First-principles data

AcSnGe in Cmmm, #65 by r²SCAN => volume 30.0 Å³/atom
ZnBeS2 in F-43m, #216 by r²SCAN => volume 17.0 Å³/atom
CaGe4 in P-3m1, #164 by r²SCAN => volume 23.5 Å³/atom
CoWTe4 in Pmn21 by r²SCAN => volume 25.9 Å³/atom
KCuIn2O4 in P-3m1, #164 by HSEsol => volume 13.7 Å³/atom
YCu31O48 in R3, #146 by r2SCAN+U => volume 9.6 Å³/atom
AlV3O9 in C2/c by r²SCAN => volume 14.5 Å³/atom
KLuTe2 in R-3m by HSE06 => volume 34.7 Å³/atom